Computed values

| Compound | System | Functional | Remark | z(C) − z(top atoms of clean surface) [angstrom] | C displacement from the ideal lattice site [angstrom] | C–Mo nearest-neighbour distance [angstrom] | Bader charge on C [e] | Maximum relaxation distance of any host atom [angstrom] |
|---|---|---|---|---|---|---|---|---|
| substitutional C impurity at a lattice site 2.5 Å beneath the (111) surface of Mo | C moves off-site on relaxation | rev-vdW-DF2 | metastable, as a structure with a displaced host atom lies over 1 eV lower | -1.74 | 1.34 | 1.96 | -1.19 | 0.42 |